Calculations on I$_{\mathrm{Se}}$ in LaSe$_{2}$ [P2$_{1}$/c] (site 4e at 0.5 0.68 0.38, in the growth that favours it most) with r²SCAN+rVV10 with HSE06 band edges (remark: further charges may be stable) yield a formation energy with Fermi level in mid gap of 1.45 eV.

With r²SCAN+rVV10 with HSE06 band edges, we obtain for Fe$_{\mathrm{In}}$ in AlInTe$_{3}$ [Cc] (in the growth that favours it most) a formation energy with Fermi level in mid gap of 0.42 eV.